{"compound": "Sr₄ZrN₄", "space_group": "P1̄", "system": "(11̄3) slab", "method": "r²SCAN", "surface formation energy [J/m2]": 0.9}
{"compound": "Cu₂MgSiTe₄", "space_group": "I4̄2m", "method": "TASK", "calculated smallest vertical gap minus fundamental gap at the TASK level [eV]": 0.20}
{"compound": "Ca₁₁Al₁₄O₃₂", "space_group": "C2", "system": "(021) slab", "method": "r²SCAN", "surface formation energy [J/m2]": 1.2}
{"compound": "ScNi₃B₂", "space_group": "Imma", "method": "r²SCAN", "volumetric mass density [g/cm^3]": 6.62, "ΔE vs. competing phases [meV atom⁻¹]": -1, "atomisation energy per atom [eV atom⁻¹]": 5.60, "DOS(E_F) [per eV per atom]": 0.55}
{"compound": "YZnSn", "space_group": "P6₃/mmc", "method": "G₀W₀@r2SCAN", "G0W0 electron lifetime at 2 eV [fs]": 13.3, "hot-electron inelastic mean free path at 2 eV calculated with G0W0 [nm]": 5.0, "hot-electron inelastic mean free path at 5 eV calculated with G0W0 [nm]": 1.0, "hot-hole lifetime at 2 eV (G0W0) [fs]": 13.3, "inelastic mean free path (IMFP) of 2 eV holes from G₀W₀ [nm]": 5.9}
{"compound": "Cu₂MgSiSe₂S₂", "space_group": "C2", "method": "AMSET without the carriers' screening of phonons (r2SCAN's bands fitted to HSE06's, with spin-orbit coupling)", "polar optical phonon (POP) fraction of intrinsic electron scattering at 600 K [%]": 94, "thermoelectric power factor (PF) anisotropy ratio, best/worst axis, with electron doping optimised for the best axis (AMSET, T = 600 K)": 1.0, "AMSET power factor at 600 K and optimal electron doping along the most favourable axis [μW/(cm K²)]": 5.4, "AMSET n-type conductivity at 600 K for n = 10¹⁹ cm⁻³ [S/cm]": 127, "AMSET carrier mobility at an n-type doping level of 10¹⁹ cm⁻³ and T = 600 K [cm²/Vs]": 79}
{"compound": "Ga2SbP", "space_group": "I-42d", "method": "HSE06+D3", "HSE06 maximum zone-center phonon frequency without the non-analytical term correction [cm^-1]": 381, "HSE06 IR intensity ratio I_max/ΣI [%]": 30, "maximum IR mode intensity calculated with HSE06 [km/mol per formula unit]": 294, "HSE06 total integrated infrared absorption intensity per unit volume [km/mol per Å³]": 10.39, "wavenumber of the most intense infrared band calculated with HSE06 [cm^-1]": 381}
{"compound": "La₃MoO₆", "space_group": "R3̄", "method": "HSE", "remark": "without scattering by spins", "lattice contribution to the a-axis thermal conductivity at 300 K (HSE06 + BTE) [W m-1 K-1]": 7.31, "HSE06 phonon thermal conductivity in the b direction at 300 K from Boltzmann transport theory [W m-1 K-1]": 7.31, "lattice part of the thermal conductivity parallel to c at 300 K (Boltzmann transport theory, HSE06 hybrid DFT) [W m-1 K-1]": 4.94, "orientation-averaged phonon thermal conductivity at 300 K excluding phonon-isotope scattering (BTE with the HSE06 hybrid functional) [W m-1 K-1]": 6.54, "κ_L along the highest-κ_L direction (BTE, HSE06, 300 K) [W m-1 K-1]": 7.31}
{"compound": "DyTaN₂", "space_group": "Pnma", "system": "(110) slab", "method": "r²SCAN", "WF [eV]": 3.2}
{"compound": "Nb₂Ni₃Se₈", "space_group": "Pbam", "method": "strained cells' levels (r2SCAN, without spin-orbit coupling)", "DP constant for holes [eV]": 1.3}
{"compound": "ordered Mg₀.₈Hg₀.₂S", "space_group": "Cmc2₁", "method": "r2SCANh", "calculated smallest direct band-gap energy E_g,dir [eV]": 3.39, "calculated band gap including spin-orbit coupling [eV]": 3.37, "volumetric mass density [g/cm^3]": 3.28, "ΔE vs. competing phases [meV atom⁻¹]": 27}
{"compound": "Y₆FeSb₂", "space_group": "P6̄2m", "system": "(101̄0) slab", "method": "r2SCAN+rVV10", "surface formation energy [J/m2]": 1.1}
{"compound": "AgMgGaSe₃", "space_group": "Cm", "method": "r²SCAN", "magnetic moment [μ_B/atom]": 0.0}
{"compound": "V₃GeN", "space_group": "Cmcm", "method": "r²SCAN", "volume [Å³/atom]": 12}
{"compound": "CrFe₁₁Si₄", "space_group": "R3̄m", "system": "(0001) slab", "method": "r²SCAN", "surface formation energy [J/m2]": 2.4}
{"compound": "PaVO5", "space_group": "C2/c", "method": "r2SCAN+U", "shear modulus of elasticity [GPa]": 24, "E [GPa]": 58}